Simulation summary

Formula & Space group & Case & Functional & Vibrational energy ħω of B in the fixed host (lowest of three modes) [meV] & Vibrational energy ħω of B in the fixed host (middle of three modes) [meV] & Vibrational energy ħω of B in the fixed host (highest of three modes) [meV] \\
\hline
Ta$_{4}$N$_{5}$ & I4/m, no. 87 & B$_{i}$ defect, B at its preferred site, with 3 N in its coordination shell & r²SCAN & 74 & 109 & 113 \\
Ni$_{2}$Al$_{3}$ & P$\bar{3}$m1, no. 164 & B$_{i}$ defect, energetically most favorable site, B dislodges Ni and takes its place, 8 Al and 3 Ni around B, host Ni moved off regular sites & r²SCAN & 34 & 35 & 39 \\
MoN & Pnma, no. 62 & B$_{i}$ defect, additional low-lying site, B in 3-fold N coordination, offset by 1.65 Å from the nearest unrelaxed N position & r²SCAN & 71 & 81 & 87 \\